Zr36SiO36 (space group Cm) was studied in PBEsol, where its ΔE_f equals -2.7 eV atom⁻¹.
Within HSE06, Yb2CrO6 (space group C2/c) is found to have a calculated minimum vertical gap between the valence and conduction bands of 2.98 eV.
Within r2SCAN+rVV10, Sr2CdAs2 (space group Cmc21) is found to have a density ρ of 5.10 g/cm³, an energy above the convex hull of competing phases of -73 meV per atom and a cohesive energy per atom of 3.42 eV atom⁻¹.
Within r2SCAN+rVV10, NaAg2AlF6 (space group P21/c) is found to have a magnetization M of 0.0 Bohr magnetons per atom.
Within r2SCAN, Ba4PbO6 (space group R-3c) is found to have a density ρ of 6.89 g/cm³, an energy above the convex hull of competing phases of 1 meV per atom and a cohesive energy per atom of 4.96 eV atom⁻¹.
Within r2SCAN+rVV10, lead sesquioxide (space group R3c) is found to have a density ρ of 10.17 g/cm³, an energy above the convex hull of competing phases of 34 meV per atom and a cohesive energy per atom of 4.07 eV atom⁻¹. Experiment gives Pb2O3 (monoclinic, P21/c) a density of 9.95 g/cm³.
Within r2SCAN, the (110) facet of γ-tellurium dioxide is found to have a valence band maximum below the vacuum level of 6.3 eV.
LiTlBa2Mg4W2O8(PO4)4 (space group C2/m) was studied in r2SCAN+rVV10, where its calculated energy gap equals 2.8 eV.
TaFeSi2 (space group Pbam) was studied in r2SCAN, where its ΔE_f equals -0.4 eV atom⁻¹.
Within r2SCAN, ScInI6 (space group Pnnm) is found to have a cell volume per atom of 43 Å³/atom.
PbBi14TcAs8S12 (space group Cm) was studied in r2SCAN+rVV10, where its shear modulus of elasticity equals 25 GPa and its modulus of elasticity in tension equals 63 GPa.
A neutral nitrogen vacancy defect (Vac_N) in CdGa32Al3N36 (space group P3) (N-rich) was studied in r2SCAN, where its defect formation energy equals 0.3 eV.